DFT results

| Crystal | Space group | System | Theory | Remark | Result |
|---|---|---|---|---|---|
| monoclinic Bi2ScSeS3Cl | Cm | (001)-plane biaxial strain: -0.75% | DFT (PBEsol) | doubtful: it relaxed to a cell whose proportions differ from the given one's by over 8% | energy relative to the unstrained cell 1.431 meV/atom; mean in-plane stress, positive in tension -1.016 GPa |
| tetragonal SnRb2Br2I2 | I4/mmm | - | DFT (r2SCAN) | - | elastic Debye temperature 120.7 K |
| tetragonal Cd4S2SeTe | P-4m2 | - | DFT (PBEsol) | - | formation energy -0.53 eV/atom |
| AgAlS2 | P3m1 | +4.5% shear strain between [1-100] and [0001] | hybrid DFT (HSE06) | - | mean distance to the nearest neighbour 2.404 Å; shortest distance from S to its first shell of neighbours 2.366 Å; longest distance from S to its first shell of neighbours 2.722 Å |
| IrRh2Co2Cu3 | Fmmm | - | MACE-MPA-0 (machine-learned potential) | - | volume 12.8 Å³/atom |
| cubic Au3Ir | Pm-3m | - | DFT (PBEsol) | - | bulk modulus 214 GPa |
| rhombohedral SnPb4Se2Te3 | R3m | pressurized to 2 GPa | DFT (r2SCAN) | - | computed smallest direct gap 0.517 eV |
| triclinic HgCdMg4Te6 | P1 | - | hybrid DFT (HSE06) | - | computed band gap 2.27 eV |
| tetragonal Lu2YLaO6 | P4/mmm | - | DFT (r2SCAN) | - | density 7.532 g/cm³; mean distance to the nearest neighbour 2.268 Å; lattice constant a 4.204 Å; lattice constant c 8.405 Å; mean distance from the Lu site to its 6 nearest neighbours 2.102 Å |
| hexagonal TaMoS4 | P-6m2 | -1.5% uniaxial strain parallel to [0001] | r2SCAN+rVV10 | - | density of states within about 0.2 eV of the Fermi level 0.390 states/eV per atom; energy relative to the unstrained cell 0.905 meV/atom; uniaxial stress, positive in tension -0.899 GPa |
| orthorhombic As4N6O | Pnnm | - | DFT (PBEsol) | - | volume 16.1 Å³/atom |
| tetragonal Ta7BaO9 | P4/mmm | - | DFT (PBEsol) | - | lowest optical phonon at the zone centre (negative if imaginary) 71.81 cm⁻¹ |